c-boron nitride, (C_N–O_N) defect complex, charge +1, spin 1/2, about C1 symmetry, nucleus: O with 4 B at 1.61 to 1.67 Å, part of the defect, 2.58 Å from the atom with the most spin by PBEsol on HSE06 geometries → ¹⁷O isotropic hyperfine coupling constant 0.66 MHz, ¹⁷O anisotropic HFCC A_aniso (A∥ = A_iso + 2A_aniso) -0.47 MHz, oxygen-17 quadrupole coupling constant (QCC) 0.95 MHz, local spin population from Voronoi analysis 0.002 electrons
single Y atom adsorbed on the pristine β-Si3N4(0001) surface by r²SCAN+rVV10 (remark: this method missed its lab check on metal adatoms; the surface is metastable, as it has a lower form; one such structure, met by chance) → ΔE_ads relative to the free atom, after incorporation into or rearrangement of the surface -7.860 eV
a-InZnO (In:Zn = 1:1), Zn atom (bonded to 4 O; 3.28 Å from the defect) at an O vacancy with one H 4.1 Å away (charge -1; as H on metal; the missing O was bonded to 2 In and 2 Zn; the metals nearest to the vacant site are Zn at 1.6 Å, In at 1.8 Å, In at 2.5 Å, In at 3.1 Å and Zn at 3.3 Å) by r2SCAN meta-GGA (remark: such values missed their lab check; a learned potential made the glass; metals trap two of the electrons, and in HSE06 such forms are almost never as stable as charge +1) → ⁶⁷Zn quadrupolar coupling constant C_Q 31.5 MHz, electric field gradient asymmetry parameter 0.41
monoclinic zirconium dioxide, (La_Zr–Ta_Zr) defect complex, charge -1, spin 1/2, about C1 symmetry, nucleus: O with 1 Ta at 2.14 Å and 3 Zr at 2.17 to 2.26 Å, 2.14 Å from the atom with the most spin by HSE06 hybrid DFT → smallest-magnitude principal value of the ¹⁷O hyperfine tensor 4.06 MHz, principal component of A(¹⁷O) with the second-largest magnitude 5.15 MHz, ¹⁷O A-tensor eigenvalue of largest magnitude -5.46 MHz, core spin-polarisation contribution to A_iso(¹⁷O) 1.31 MHz
θ-TaN(0001), with a full layer of NH in the places of the next N, surface N atom (bonded to 3 Ta, and to Ta of the adsorbate; 0.2 Å above the adsorbate-free surface's top heavy atom) beside the adsorbed product of the step N-TaCl4* + NH2 → N-TaCl3(NH2)* + Cl (earlier: TaCl5 binds at N-H and loses Cl as HCl), coverage = 1.12/nm2 by r²SCAN+rVV10 (remark: an idealized termination; the product may have lower forms) → min. N-Ta bond distance 2.18 Å, length of the longest nitrogen–tantalum bond 2.19 Å, N–Ta(ads) bond length 1.89 Å
GaSb (F-43m) with Be on 1.56% of the Ga sites (2.7×10²⁰ cm⁻³), periodic array of neutral dopants, at the undoped r2SCAN+rVV10 lattice, no spin-orbit coupling by r2SCAN meta-GGA (remark: the same calculation in HSE06 missed its lab check) → Moss–Burstein shift from rigid-band doping of the pure host to the same hole concentration 0.307 eV, optical mass m_opt of the pristine host in the rigid-band approximation (RBA) at equivalent hole doping 0.304 m0, unscreened ħω_p (undoped host, rigid bands, same hole concentration) 1.12 eV
4H-silicon carbide, (S_C–C_i) defect complex, at a hexagonal (h) C lattice site, total spin moment 1 μB in the +1 charge state and 0 μB in the 0 charge state, a metastable rather than ground state in the 0 charge state by HSE06 hybrid DFT (remark: such energies were too low in their lab check) → vertical emission energy for radiative electron capture at charge state +1 0.99 eV, vertical optical ionization energy, electron to the conduction band, initial charge state 0 2.06 eV, vertical PL energy, valence band hole captured by the defect at q = 0 1.08 eV, vertical photoionization energy for hole emission from charge state +1 2.15 eV
amorphous In-Ga oxide (In:Ga = 3:1), In atom (bonded to 4 O and 1 H; to 5 O without the defect; 1.97 Å from the defect) at an O vacancy holding one H (charge +1; as H on metal; the missing O was bonded to 3 In and 1 Ga; nearest metals In at 2.1 Å, In at 2.1 Å, Ga at 2.4 Å, In at 2.6 Å and In at 3.6 Å) by r2SCAN meta-GGA (remark: not checked against measurements; a learned potential made the glass; without the cell's charged background, about 0.2 eV higher per unit of positive charge; with the core hole its sign may differ) → initial-state In 1s core-level binding energy shift relative to the In average in the defect-free film 0.10 eV, initial-state indium 1s core-electron binding energy minus that of the same atom without the defect 0.37 eV
perovskite SrHfO3:Sn (4 Sn_Hf per 8 f.u.), quasi-random site occupation (one cell), zero-stress geometry by HSE06 on r²SCAN+rVV10 geometries (remark: not checked against measurements) → energy measured from the phase-separated perovskites 0.5 SrHfO3 + 0.5 SrSnO3 -31.1 meV per formula unit
pristine Ru(0001), band of the C-H stretch of CH3 bonded to N (the 3rd highest in wavenumber of 3 such; one mode per cell) at the reacting site after the step SiMe3* → SiMe2* + Me* (earlier: SiMe3(NMe2) dissociates at its bond to NMe2), slab model with a cell area of 1.0 nm² by r²SCAN+rVV10 (remark: such values missed their lab check in r2SCAN+rVV10; the product may have lower forms) → harmonic frequency ω 2790 cm^-1, band position with Morse anharmonic correction 2623 cm^-1, harmonic band position after H → D exchange 2028 cm^-1
molybdenum monocarbide (MoC) in P-6m2, #187, migration of the germanium interstitial by r2SCAN meta-GGA → germanium Bader net charge in the minimum-energy state -0.04 e, magnetic moment of Ge in the lowest-energy state 0 μ_B, defect relaxation volume in the ground state 16.0 Å³, closest Ge-C contact in the lowest-energy structure 2.01 Å, closest Ge-Mo contact in the lowest-energy structure 2.27 Å
Si on Ga's site with added H near the interface of Si3N4 on the polar faces of GaN, 0.8 Å into the GaN from interface 1, the Ga face, (0001), of GaN against Si3N4 by HSE06 hybrid DFT (remark: one site in one model; not checked against measurements) → ΔE_b (positive if bound) with respect to H_i 4.9 Å deep in the GaN, E_F = E_CBM(GaN) 2.02 eV